clean Al(111) surface, surface Al atom (bonded to 9 Al, and to F of the adsorbate; 0.2 Å above the adsorbate-free surface's top heavy atom) beside intact adsorbed WF6, coverage 0.91 per nm² / RPBE ΔSCF on r2SCAN+rVV10 geometries (remark: its lab check passed, but had no case like this; partly dissociated, with a bond stretched by over 18%; at best metastable, as a reacted form is lower) / EB(Al 2p3/2) (EF = 0, calibrated to one experimental line) 73.19 eV / binding energy offset of the aluminum 2p3/2 photoemission peak from the substrate's own peak 0.54 eV
gas-phase ion-pair formation e⁻ + CuCl(py) → Cu(py)⁺ + Cl⁻ + e⁻, py: pyridine / CCSD(T)//ωB97X-D3(BJ) (remark: not checked against measurements) / thermodynamic threshold (T = 0 K) 6.98 eV
Ag diffusion along the coincident-site Cu(111)/TaN(0001) heterointerface (N-terminated, WC-type TaN), matched at 4:3 surface cells, rotated by 30°, TaN strained by -0.6% and -0.6% / DFT (r2SCAN) (remark: this method missed its lab check; an idealized interface) / E_seg relative to the most stable bulk Cu site (negative = bound) -0.04 eV
reaction Al(C2H5)2(EtCp)* → Al(C2H5)(EtCp)* + C2H5* on Al/Co-terminated CoAl(110) / rev-vdW-DF2 (remark: this method missed its lab check; an adsorbate's ring lies on the surface, and has nearly left its metal) / activation energy (Ea) relative to the adsorbed reactant state 0.02 eV